Computed values

Crystal & System & Method & Remark & Activation energy (E$_a$) relative to the adsorbed reactant state [eV] \\
\hline
the reaction Zr(MeCp)2* → Zr(MeCp)* + (MeCp)* on Al-terminated D023-ZrAl3(110) & - & optB88-vdW//rev-vdW-DF2 & the same calculation in rev-vdW-DF2 missed its lab check & 0.73 \\
reaction MoO2(acac)2* → MoO2(CH3C(O)CHC(CH2)O)(acac)* + H* on Mo(321) & acac: acetylacetonate & r²SCAN+rVV10//rev-vdW-DF2 & the same calculation in rev-vdW-DF2 missed its lab check; the barrier may be far too high, as the path may not begin at the reactant's lowest pose & 0.50 \\